An O atom (bonded to 1 Ga and 2 Zn; 3.44 Å from the defect) at an O vacancy (charge +2; the missing O was bonded to 1 In, 1 Ga and 1 Zn; nearest metals Ga at 2.1 Å, In at 2.4 Å, Zn at 2.4 Å, Zn at 2.8 Å and In at 3.2 Å) in low-density a-InGaZnO4 (ρ = 5.24 g/cm³) was studied in DFT (r2SCAN) (remark: not checked against measurements; a learned potential made the glass; without the cell's charged background, about 0.2 eV higher per unit of positive charge; with the core hole its sign may differ), where its O 1s binding energy shift without final-state effects, relative to the O average in the defect-free film equals -0.31 eV and its initial-state chemical shift of the O 1s XPS binding energy from the same atom's defect-free value equals -0.14 eV.
Within r²SCAN+rVV10, the reaction [C2H3O2]* + AlMe2(OiPr) → Me* + [C2H3O2]AlMe(OiPr) (AlMe2(OiPr) = isopropoxodimethylaluminium) at a full inhibitor layer of acetic acid (bound by AcOH + OH* → C2H3O2* + H2O; 3.4 per nm²) on a-SiO2 slab with 4.1 surface OH per nm² (1.45 nm² cell) (remark: not checked against measurements; an unconfirmed saddle; one patch of a glass that a learned potential made; the slab has a lower form) is found to have a transition-state energy relative to the separated reactants of 0.09 eV and an activation barrier relative to the adsorbed state of 1.56 eV.
wz-Al0.67Sc0.33N:Zn,Hf with 2.08% Zn and 2.08% Hf as percentages of all cation sites (stress-free, one quasi-random Al30Sc16HfZnN48 cell) was studied in DFT-LDA, where its piezoelectrically stiffened longitudinal sound velocity along the c axis equals 8.15 km s⁻¹.
Within RPBE//r²SCAN+rVV10, the reaction Hf* + 4 CH3OH(g) → Hf vacancy holding 4 H + Hf(OCH3)4(g) at a top Hf atom (originally bonded to 6 O) on bare monoclinic HfO2(-111) (1.31 nm² cell) (remark: r2SCAN+rVV10 missed its lab check on which materials etch) is found to have an overall reaction energy per atom removed of -0.64 eV.
Within r²SCAN+rVV10, TiBr4 adsorbed on clean Si(100)-(2×2), primitive cell, buckled dimers (coverage 0.85 per nm², intact) (remark: this method missed its lab check; partly dissociated, with a bond stretched by over 18%; the gap nearly closes, so it's sensitive to the cell and method; at best metastable, as a reacted form is lower in r2SCAN+rVV10) is found to have an E_ad (negative values indicate attraction to the surface) of -2.29 eV.
Within DFT (PBEsol), layered hexagonal (held flat) Al0.67Sc0.33N with Gd on 4.17% of the cation sites (stress-free, one quasi-random Al30Sc16Gd2N48 cell) (remark: not checked against measurements) is found to have an a-axis length of 3.462 Å and a c of 4.330 Å.
Mo(CO)6 adsorbed on a full inhibitor layer of butanoic acid (bound by nPrCOOH + OH* → C4H7O2* + H2O; 4.5 per nm²), less one molecule per cell, on a-Al2O3 slab with 7.2 surface OH per nm² (1.11 nm² cell) was studied in transition-state theory on rev-vdW-DF2//r²SCAN+rVV10 (remark: not checked against measurements; one patch of a glass that a learned potential made; the reference layer relaxed to a lower form; the slab has a lower form; with estimated vibrations), where its E_a(molecular desorption, 250 °C) in the Arrhenius rate law equals 0.54 eV, its log10 of the rate constant for non-dissociative desorption in s⁻¹ at 150 °C equals 10.0, its log10 of the rate constant for non-dissociative desorption in s⁻¹ at 250 °C equals 11.2 and its log10 of the rate constant for non-dissociative desorption in s⁻¹ at 350 °C equals 12.0.
Within harmonic transition-state theory on rev-vdW-DF2, the reaction iPr-amd* + O* → CH3CH(CH2)NC(CH3)NCH(CH3)CH3* + OH* on Co(0001) (iPr-amd: N,N'-diisopropylacetamidinate) (remark: this method missed its lab check on barriers) is found to have a log10(k_f/s⁻¹) at 200 °C, per site at unit coverages of -1.5, a log10(k_f/s⁻¹) at 300 °C, per site at unit coverages of 0.8, a log10(k_f/s⁻¹) at 400 °C, per site at unit coverages of 2.5 and a log10 of the reverse reaction rate per site in s⁻¹ at unit coverages and 300 °C of 2.1.